* Ag2La4HgSn (Pmmm): HSE06 DOS near EF (about ±0.4 eV) 0.736 states/eV per atom
* Si5Ge3O16 (P1): HSE06 calculated E_gap 6.5 eV
* Au5CuSn6 (P-31m): r2SCAN V/N 22 A^3/atom
* CuLa3O6 (P2/m): LDA (remark: doubtful) me* 2.10 mₑ
* ScPd5Zn4 (P4/mmm): PBEsol (remark: without LO-TO splitting) highest-frequency Γ mode without LO–TO splitting 263 cm-1
* ordered Ga0.5Al0.5Bi (R3m), (11-20) face, film 9.0 angstroms in thickness: HISS calculated E_gap 1.0 eV
* Cd3Sc6SiZn2 (Amm2): HSE06 V/N 20 A^3/atom
* Rb2SnSrTe4 (I-42m), (100) face, film 13.0 angstroms in thickness: PBEsol VBM depth below vacuum 5.2 eV
* ordered Sc0.25Al0.75N (Amm2), neutral interstitial oxygen atom (O_i), supercell of 64 atoms: DD-r²SCANH calculated largest energy gap near the Fermi level 4.612 eV, calculated HOMO-LUMO gap 4.612 eV
* ThIrBi (F-43m), (110) surface, 9.6 Å film: r2SCAN average nearest-neighbor distance ⟨dNN⟩ 2.785 Å, film thickness t from the outermost nuclear positions 7.644 Å, separation of the closest pair of atoms 2.649 Å
* iridium diboride (IrB2) (Pmmn), (100) face, film 7.8 angstroms in thickness: TM surface energy per unit area 2.3 J/m²
* ordered Mg0.5Cd0.5Se (Cm), (010) face, film 6.4 angstroms in thickness: LDA VBM depth below vacuum 6.0 eV